First-principles data

Al4P3As [R3m] was studied in PBEsol, where its mean electron effective mass equals 0.32 m_e. Ba2LaAg5S6 [C2/m] (+2.4% biaxial strain in the (001) plane) was studied in PBEsol, where its mean electron effective mass equals 0.57 m_e. Ge4SnSiN8 [R3m] (+1% biaxial strain in the (0001) plane, other dimensions held) was studied in PBEsol (remark: doubtful), where its mean electron effective mass equals 0.56 m_e. Within PBEsol, In4YN5 [R-3m] is found to have a mean electron effective mass of 0.10 m_e. AlGaCu2O4 [P-3m1] was studied in PBEsol, where its mean electron effective mass equals 0.55 m_e. YPaO4 [I41/amd] was studied in AM05, where its mean electron effective mass equals 2.18 m_e. Ga3Sc2YN6 [P3m1] was studied in PBEsol, where its mean electron effective mass equals 0.39 m_e. MnMgO2 [C2/m] was studied in r2SCAN+rVV10, where its mean electron effective mass equals 0.38 m_e. Within PBE, AlInSc3N5 [Cm] (biaxially strained by +3.6% in the (100) plane) is found to have a mean electron effective mass of 0.55 m_e. Hf2ZnMgO6 [R3] (-2.4% biaxial strain in (0001), no Poisson relaxation) was studied in r2SCAN, where its mean electron effective mass equals 1.59 m_e. Zn3MgO4 [P3m1] (biaxially strained by -1.2% in the (0001) plane) was studied in PBEsol (remark: doubtful: the differences between the cells may be largely numerical noise or rounding), where its mean electron effective mass equals 0.21 m_e. Within PBEsol, Pb5SeTe4 [I4/mmm] is found to have a mean electron effective mass of 0.15 m_e. Within PBEsol, InGa3Al2N6 [Cm] (+3% biaxial strain in the (010) plane, other dimensions held) is found to have a mean electron effective mass of 0.16 m_e. Within r2SCAN, hafnium nickel tin [F-43m] (in the HfPdSn lattice) is found to have a mean electron effective mass of 0.58 m_e. Within rev-vdW-DF2, InSc3N4 [P-43m] (biaxially strained by +0.5% in the (111) plane) is found to have a mean electron effective mass of 0.32 m_e. WMoSe2Te2 [P3m1] was studied in PBEsol, where its mean electron effective mass equals 0.45 m_e. Within r2SCAN, KLaZr2O6 [I-42m] (-2.4% biaxial strain in the (001) plane) is found to have a mean electron effective mass of 1.20 m_e. Al3Sc5N8 [P2/m] (Pm ordering, 54% unlike pairs) was studied in optB88-vdW, where its mean electron effective mass equals 0.26 m_e. Within revPBE, Ti2CaSr2O7 [I4mm] (biaxially strained by +1.5% in the (100) plane) is found to have a mean electron effective mass of 0.62 m_e. Within PBE+D3(BJ), KPb2PCl2 [P-6m2] is found to have a mean electron effective mass of 0.57 m_e. 14H-SiC [P3m1] (+1.5% biaxial strain in the (10-10) plane) was studied in r2SCAN, where its mean electron effective mass equals 0.46 m_e. As measured, unstrained SiC (α, P63mc) has an electron mass of 0.6 m_e (averaged effective mass). Within PBE+D3(BJ), a sheet of cadmium(II) chloride is found to have a mean electron effective mass of 0.47 m_e. Within TASK, Cd6S2Se3Te [P31m] is found to have a mean electron effective mass of 0.17 m_e. A sheet of Sc2SeTe2 (+1% uniaxial strain in its plane, at right angles to a shortest lattice vector) was studied in optB88-vdW (remark: doubtful), where its mean electron effective mass equals 0.56 m_e.